Calculated properties

## InGaAlP3 (P3m1), +3% biaxial strain in the (0001) plane
DFT (PBEsol) results
strain normal to the (0001) plane: -1.557 %

## Hg2AsF (P-6m2), under biaxial strain of -1.5% in the (0001) plane
DFT (PBE) results
strain normal to the (0001) plane: 0.678 %

## ordered Hf0.6Zr0.4STe (P3m1), under biaxial strain of +1.5% in the (0001) plane
r2SCAN+D3(BJ) results
strain normal to the (0001) plane: -0.866 %

## ordered In0.75Ga0.25Sb0.25As0.75 (R3m), under biaxial strain of +1% in the (0001) plane
DFT (PBE) results
strain normal to the (0001) plane: -0.517 %

## SbVSe4 (P-6m2), under biaxial strain of +2% in the (0001) plane
PBE+D3(BJ) results
strain normal to the (0001) plane: -1.839 %

## ScGaAl2O6 (R3), under biaxial strain of +3% in the (0001) plane
DFT (PBE) results
strain normal to the (0001) plane: -1.893 %

## SnReSe4 (P-6m2), under biaxial strain of +1.6% in the (0001) plane
rev-vdW-DF2 results
strain normal to the (0001) plane: -1.421 %

## Sb2STe2 (R3m), under biaxial strain of -0.5% in the (0001) plane
PBE+D3(BJ) results
strain normal to the (0001) plane: 0.553 %